{"formula": "BaSrCaAg3O6", "sg": "Cm", "xc": "SevenNet-l3i5 (machine-learned potential)", "mean atomic volume [Å³/atom]": 15.9}
{"formula": "monoclinic SrCuMnTe₃ (strontium copper manganese telluride)", "sg": "P2₁/m", "case": "(010)-oriented surface, 8.3 Å film", "xc": "HISS", "E_vac − EF [eV]": 5.00}
{"formula": "SrCF", "sg": "C2/m", "case": "(010) surface, 4.1 Å film", "xc": "r2SCAN+rVV10", "electron affinity (EA) [eV]": 1.31}
{"formula": "rhombohedral Ca-Ru-Pd-Ga compound CaRuPd₂Ga₄", "sg": "R3̄m", "case": "neutral antisite Ga on the Pd sublattice, 32-atom cell", "xc": "DFT (r2SCAN)", "mean radial shift ⟨Δr⟩ of the defect's first neighbours (negative if inward) [angstrom]": -0.081, "maximum host-atom displacement Δr_max [angstrom]": 0.299}
{"formula": "cubic Ti₆CSb₂", "sg": "Fm3̄m", "xc": "HISS", "calculated bandgap [eV]": 0.00}
{"formula": "cubic V-Pd compound VPd₁₂", "sg": "Im3̄", "case": "Au at the Pd position, 1 in 24", "xc": "DFT (PBEsol)", "substitution energy E_sub [eV]": -0.10}
{"formula": "NiCu2Al", "sg": "R3m", "case": "(11-20) surface, 7.9 Å film", "xc": "DFT (PBEsol)", "surface formation energy [J/m2]": 1.72}
{"formula": "orthorhombic Ba₂SrRuO₅ (barium strontium ruthenium oxide)", "sg": "Immm", "xc": "DFT (PBEsol)", "remark": "doubtful: the cell and its end members may not have kept one structure", "enthalpy of mixing ΔH_mix from the Immm end members Ba₃RuO₅ and Sr₃RuO₅ [meV atom⁻¹]": 51.47}
{"formula": "tetragonal Ti-Ru-Al compound TiRu₅Al₄", "sg": "P4/mmm", "xc": "DFT (PBEsol)", "electronic density of states near the Fermi level (within about 0.2 eV) [states/eV per atom]": 0.721, "G_Hill [GPa]": 108.8, "VRH Young's modulus [GPa]": 280.6, "elastic modulus C11 [GPa]": 356.4, "elastic modulus C12 [GPa]": 156.3, "elastic modulus C13 [GPa]": 154.8}
{"formula": "tetragonal Sr-Mg-Zn compound Sr₄MgZn₃", "sg": "I4/mmm", "xc": "DFT (r2SCAN)", "electronic density of states near the Fermi level (within about 0.4 eV) [states/eV per atom]": 0.744}
{"formula": "orthorhombic Cu₆InSi (copper indium silicide)", "sg": "Pmm2", "case": "neutral interstitial H atom, 32-atom cell, from the pure elements", "xc": "MACE-MPA-0 (machine-learned potential)", "formation enthalpy [eV]": 0.53}
{"formula": "monoclinic CrAuSe₄ (chromium gold selenide)", "sg": "P2/m", "case": "neutral missing Se atom (next to 2 Cr and 1 Se), 24-atom cell", "xc": "DFT (r2SCAN)", "total spin magnetic moment of the cell [Bohr magnetons]": 0.002, "largest atomic spin magnetic moment [Bohr magnetons]": 3.033}